ZnCl2 (bulk) (Pna21), etch reaction ZnCl2(s) + N2H4(g) → ZnCl2(N2H4)(g)
functional: RPBE//r2SCAN+rVV10
remark: only r2SCAN+rVV10 has a lab check's verdict
overall reaction energy, normalized per atom removed: -0.22 eV

(110) facet of MgF2, reaction Mg* + 2 F* + 2 HCl(g) → Mg vacancy + MgCl2(g) + 2 HF(g) at a top Mg atom (originally bonded to 5 F), surface unit cell of 1.58 nm²
functional: ωB97M-V//r2SCAN+rVV10
remark: r2SCAN+rVV10 missed its lab check on which materials etch
overall reaction energy, normalized per atom removed: 5.54 eV

bare rutile SnO2(110), reaction Sn* + 4 HCOOH(g) → Sn vacancy holding 4 H + Sn(HCOO)4(g) at a top Sn atom (originally bonded to 5 O), 1.29 nm² cell
functional: rev-vdW-DF2//r2SCAN+rVV10
remark: r2SCAN+rVV10 missed its lab check on which materials etch; sensitive to the slab's thickness; the last uptake includes an O atom's return to its site
overall reaction energy, normalized per atom removed: -1.81 eV

surface-fluorinated wurtzite ZnO(10-10), θ(F) = 11.9 nm⁻², reaction Zn* + 2 F* + 2 HCl(g) → Zn vacancy + ZnCl2(g) + 2 HF(g) at a top Zn atom (originally bonded to 4 F and 1 O), surface unit cell of 1.34 nm²
functional: RPBE//r2SCAN+rVV10
remark: r2SCAN+rVV10 missed its lab check on which materials etch; the surface is metastable, as it has a lower form
overall reaction energy, normalized per atom removed: 0.19 eV

fluorinated β-Ga2O3(010), with 11.6 F per nm², reaction Ga* + 3 F* + 2 Hacnac(g) → Ga vacancy + GaF(acnac)2(g) + 2 HF(g) (acnac = 4-iminopent-2-en-2-olate) at a top Ga atom (originally bonded to 3 F and 2 O), 1.37 nm² cell
functional: r2SCAN+rVV10
remark: this method missed its lab check on which materials etch; the surface is metastable, as it has a lower form
overall reaction energy, normalized per atom removed: 3.75 eV

CuCl2 (bulk) (C2/m), etch reaction CuCl2(s) + THF(g) → CuCl2(THF)(g)
functional: RPBE//r2SCAN+rVV10
remark: only r2SCAN+rVV10 has a lab check's verdict
overall reaction energy, normalized per atom removed: 0.18 eV

ZnF2(110) + 1 ZnF2 unit, reaction Zn* + 2 F* + HCl(g) → ZnFCl(g) + HF(g) at the added Zn atom (originally bonded to 5 F), surface unit cell of 1.65 nm²
functional: r2SCAN+rVV10
remark: this method missed its lab check on which materials etch
overall reaction energy, normalized per atom removed: 1.89 eV

amorphous HfOF2 (a-HfOF2), reaction Hf* + 4 F* + 3 SiCl4(g) → Hf vacancy + HfFCl3(g) + 3 SiFCl3(g) at a top Hf atom (originally bonded to 6 F), surface unit cell of 1.39 nm²
functional: ωB97M-V//r2SCAN+rVV10
remark: r2SCAN+rVV10 missed its lab check on which materials etch; one site of one small amorphous model
overall reaction energy, normalized per atom removed: 2.05 eV

LaCl3 (bulk) (P63/m), etch reaction LaCl3(s) + pyridine(g) → LaCl3(py)(g) (py = pyridine)
functional: RPBE//r2SCAN+rVV10
remark: only r2SCAN+rVV10 has a lab check's verdict
overall reaction energy, normalized per atom removed: 0.47 eV

clean bixbyite In2O3(111), reaction In* + 3 HCl(g) + 2 CO(g) → In vacancy holding 3 H + InCl3(CO)2(g) at a top In atom (originally bonded to 5 O), surface unit cell of 1.78 nm²
functional: RPBE//r2SCAN+rVV10
remark: not checked against measurements
overall reaction energy, normalized per atom removed: -1.79 eV

amorphous AlF3 (a-AlF3), reaction Al* + 3 F* + H(Me2amd)(g) → Al vacancy + AlF2(Me2amd)(g) + HF(g) (Me2amd = N,N'-dimethylacetamidinate) at a top Al atom (originally bonded to 5 F), surface unit cell of 1.39 nm²
functional: HSE06-D3(BJ)//r2SCAN+rVV10
remark: r2SCAN+rVV10 missed its lab check on which materials etch; one site of one small amorphous model
overall reaction energy, normalized per atom removed: 3.45 eV

MnCl2 (bulk) (R-3m), etch reaction MnCl2(s) + 2 CO(g) → MnCl2(CO)2(g)
functional: RPBE//r2SCAN+rVV10
remark: only r2SCAN+rVV10 has a lab check's verdict; another spin state is close in energy
overall reaction energy, normalized per atom removed: 0.35 eV

(0001) facet of LaF3, reaction La* + 3 F* + CH3OH(g) → La vacancy + LaF2(OCH3)(g) + HF(g) at a top La atom (originally bonded to 9 F), surface unit cell of 1.33 nm²
functional: r2SCAN+rVV10
remark: this method missed its lab check on which materials etch
overall reaction energy, normalized per atom removed: 6.94 eV

amorphous HfO2 surface with an F coverage of 6.7 nm⁻², reaction Hf* + 4 F* + CH3OH(g) → Hf vacancy + HfF3(OCH3)(g) + HF(g) at a top Hf atom (originally bonded to 5 F and 1 O), surface unit cell of 1.19 nm²
functional: HSE06-D3(BJ)//r2SCAN+rVV10
remark: r2SCAN+rVV10 missed its lab check on which materials etch; one patch of a glass that a learned potential made; the surface is metastable, as it has a lower form
overall reaction energy, normalized per atom removed: 4.30 eV

ZrF4 (bulk) (C2/c), etch reaction ZrF4(s) + 2 NH3(g) → ZrF2(NH2)2(g) + 2 HF(g)
functional: HSE06-D3(BJ)//r2SCAN+rVV10
remark: only r2SCAN+rVV10 has a lab check's verdict
overall reaction energy, normalized per atom removed: 4.68 eV

(001) facet of SnF4, reaction Sn* + 4 F* + Hhfac(g) → Sn vacancy + SnF3(hfac)(g) + HF(g) at a top Sn atom (originally bonded to 6 F), surface unit cell of 1.65 nm²
functional: ωB97M-V//r2SCAN+rVV10
remark: r2SCAN+rVV10 missed its lab check on which materials etch
overall reaction energy, normalized per atom removed: 4.10 eV

(0001) surface of fluorinated α-Al2O3, 10.2 F atoms/nm², reaction Al* + 3 F* + 2 Si(CH3)3(OCH3)(g) → Al vacancy + AlF(OCH3)2(g) + 2 SiF(CH3)3(g) at a top Al atom (originally bonded to 3 F and 3 O), reconstructed surface, 1.37 nm² cell
functional: r2SCAN+rVV10
remark: this method missed its lab check on which materials etch; the starting site has a lower form; the surface has many rebuilt forms, and lower ones may exist
overall reaction energy, normalized per atom removed: 4.64 eV

(10-14) facet of NiCl2, reaction Ni* + 2 Cl* + N2H4(g) → Ni vacancy + NiCl2(N2H4)(g) at a top Ni atom (originally bonded to 5 Cl), surface unit cell of 1.44 nm²
functional: RPBE//r2SCAN+rVV10
remark: not checked against measurements
overall reaction energy, normalized per atom removed: 0.51 eV

ScF3(100) at its fivefold site, reaction Sc* + 3 F* + 2 SiCl4(g) → Sc vacancy + ScFCl2(g) + 2 SiFCl3(g) at a top Sc atom (originally bonded to 5 F), 1.62 nm² cell
functional: ωB97M-V//r2SCAN+rVV10
remark: r2SCAN+rVV10 missed its lab check on which materials etch; the vacancy's form may be peculiar to r2SCAN+rVV10
overall reaction energy, normalized per atom removed: 4.65 eV

MgCl2 (bulk) (R-3m), etch reaction MgCl2(s) + 2 NMe3(g) → MgCl2(NMe3)2(g)
functional: r2SCAN+rVV10
overall reaction energy, normalized per atom removed: 0.02 eV

bare Cr2O3(01-12) surface, reaction Cr* + 3 Hhfac(g) → Cr vacancy holding 3 H + Cr(hfac)3(g) at a top Cr atom (originally bonded to 5 O), surface unit cell of 1.32 nm²
functional: r2SCAN+rVV10
remark: this method missed its lab check on which materials etch
overall reaction energy, normalized per atom removed: -2.64 eV

(100) facet of HfF4, reaction Hf* + 4 F* + 3 Hacac(g) → Hf vacancy + HfF(acac)3(g) + 3 HF(g) at a top Hf atom (originally bonded to 6 F), surface unit cell of 1.52 nm²
functional: r2SCAN+rVV10
remark: this method missed its lab check on which materials etch
overall reaction energy, normalized per atom removed: 3.33 eV

GaF3(01-12) surface at its five-coordinated site, reaction Ga* + 3 F* + 3 SiI4(g) → Ga vacancy + GaI3(g) + 3 SiFI3(g) at a top Ga atom (originally bonded to 5 F), surface unit cell of 2.01 nm²
functional: ωB97M-V//r2SCAN+rVV10
remark: r2SCAN+rVV10 missed its lab check on which materials etch
overall reaction energy, normalized per atom removed: 1.10 eV

YF3 (bulk) (Pnma), etch reaction YF3(s) + 3 CH4(g) → Y(CH3)3(g) + 3 HF(g)
functional: HSE06-D3(BJ)//r2SCAN+rVV10
remark: only r2SCAN+rVV10 has a lab check's verdict
overall reaction energy, normalized per atom removed: 12.46 eV

bare (-111) surface of monoclinic HfO2, reaction Hf* + 4 CH3OH(g) → Hf vacancy holding 4 H + Hf(OCH3)4(g) at a top Hf atom (originally bonded to 6 O), surface unit cell of 1.31 nm²
functional: rev-vdW-DF2//r2SCAN+rVV10
remark: r2SCAN+rVV10 missed its lab check on which materials etch
overall reaction energy, normalized per atom removed: -0.66 eV

bulk Ir (Fm-3m), etch reaction Ir(s) + 2 Hacac(g) → Ir(acac)2(g) + H2(g)
functional: rev-vdW-DF2//r2SCAN+rVV10
remark: only r2SCAN+rVV10 has a lab check's verdict
overall reaction energy, normalized per atom removed: 2.74 eV

(10-14) facet of CoCl2, reaction Co* + 2 Cl* + HBr(g) → Co vacancy + CoClBr(g) + HCl(g) at a top Co atom (originally bonded to 5 Cl), surface unit cell of 1.49 nm²
functional: r2SCAN+rVV10
remark: this method missed its lab check on which materials etch
overall reaction energy, normalized per atom removed: 2.72 eV

InF3 (bulk) (R-3c), etch reaction InF3(s) + CO(g) → InF3(CO)(g)
functional: HSE06-D3(BJ)//r2SCAN+rVV10
remark: only r2SCAN+rVV10 has a lab check's verdict
overall reaction energy, normalized per atom removed: 2.83 eV

amorphous AlOF (a-AlOF), reaction Al* + 3 F* + 3 SiH4(g) → Al vacancy + AlH3(g) + 3 SiH3F(g) at a top Al atom (originally bonded to 4 F and 2 O), reconstructed surface, 1.39 nm² cell
functional: r2SCAN+rVV10
remark: this method missed its lab check on which materials etch; one site of one small amorphous model
overall reaction energy, normalized per atom removed: 7.46 eV

(100) facet of LiF, reaction Li* + F* + Al(CH3)3(g) → Li vacancy + Li(CH3)(g) + AlF(CH3)2(g) at a top Li atom (originally bonded to 5 F), surface unit cell of 1.18 nm²
functional: RPBE//r2SCAN+rVV10
remark: r2SCAN+rVV10 missed its lab check on which materials etch
overall reaction energy, normalized per atom removed: 3.76 eV